Al4CON2 (space group I-42m) by DFT (r2SCAN) → valence-band separation Ev1 − Ev2 0.49 eV
C13H23BrO (space group P21) by r2SCAN+rVV10 → valence-band separation Ev1 − Ev2 0.00 eV